Computed values

Sr2Pt2Al [C2/c] was studied in r2SCAN, where its distance between the nearest platinum and aluminum atoms equals 2.54 Å and its distance between the nearest strontium and platinum atoms equals 3.17 Å. Within r2SCAN+U+rVV10, rhombohedral KTl2MoCl6 [R-3m] is found to have a distance between the nearest molybdenum and chlorine atoms of 2.46 Å, a distance between the nearest potassium and chlorine atoms of 3.05 Å and a distance between the nearest thallium and chlorine atoms of 3.12 Å. Within r2SCAN+rVV10, monoclinic Ag7Te3Se [Cm] is found to have a distance between the nearest silver and selenium atoms of 2.66 Å and a distance between the nearest silver and tellurium atoms of 2.77 Å. Within r2SCAN, hexagonal CaMg6Zr [P-6m2] is found to have a Mg–Mg nearest-neighbor distance of 3.14 Å, a distance between the nearest magnesium and zirconium atoms of 3.16 Å and a distance between the nearest calcium and magnesium atoms of 3.24 Å. monoclinic Mg3Ga2Cl8 [C2/m] was studied in r2SCAN+rVV10, where its distance between the nearest magnesium and chlorine atoms equals 2.47 Å and its distance between the nearest gallium and chlorine atoms equals 2.77 Å. Within r2SCAN, orthorhombic Tb2Co3Si5 [Ibam] is found to have a distance between the nearest cobalt and silicon atoms of 2.26 Å and a distance between the nearest terbium and silicon atoms of 2.83 Å. Within r2SCAN+rVV10, RbP11 [P21/m] is found to have a P–P nearest-neighbor distance of 2.15 Å and a distance between the nearest rubidium and phosphorus atoms of 3.42 Å. Within r2SCAN+rVV10, rhombohedral K3Bi3SnS8 [R-3m] is found to have a distance between the nearest tin and sulfur atoms of 2.60 Å, a distance between the nearest bismuth and sulfur atoms of 2.82 Å and a distance between the nearest potassium and sulfur atoms of 3.16 Å. triclinic PdPt4Zn [P-1] was studied in r2SCAN, where its distance between the nearest platinum and zinc atoms equals 2.67 Å, its Pt–Pt nearest-neighbor distance equals 2.71 Å and its Pd–Pd nearest-neighbor distance equals 2.76 Å. orthorhombic Ca3Au9Sn2 [Immm] was studied in r2SCAN, where its Au–Au nearest-neighbor distance equals 2.67 Å, its distance between the nearest gold and tin atoms equals 2.80 Å and its distance between the nearest calcium and gold atoms equals 3.15 Å. monoclinic RuIr2Te6 [C2/m] was studied in r2SCAN, where its distance between the nearest iridium and tellurium atoms equals 2.61 Å and its distance between the nearest ruthenium and tellurium atoms equals 2.65 Å. hexagonal SrPtO3 [P6_3mc] was studied in r2SCAN, where its distance between the nearest platinum and oxygen atoms equals 2.02 Å and its distance between the nearest strontium and oxygen atoms equals 2.56 Å. trigonal strontium tetrafluoroborate [P-3m1] was studied in r2SCAN+rVV10, where its distance between the nearest boron and fluorine atoms equals 1.37 Å and its distance between the nearest strontium and fluorine atoms equals 2.42 Å. orthorhombic TiV2Co [Immm] was studied in r2SCAN, where its distance between the nearest titanium and cobalt atoms equals 2.51 Å and its V–V nearest-neighbor distance equals 2.52 Å. orthorhombic K2SrOsO5 [Immm] was studied in r2SCAN, where its distance between the nearest osmium and oxygen atoms equals 1.91 Å, its distance between the nearest potassium and oxygen atoms equals 2.67 Å and its distance between the nearest strontium and oxygen atoms equals 2.75 Å. Within r2SCAN, Sc4Pd3Pt2 [C2/m] is found to have a distance between the nearest scandium and palladium atoms of 2.64 Å and a distance between the nearest scandium and platinum atoms of 2.73 Å.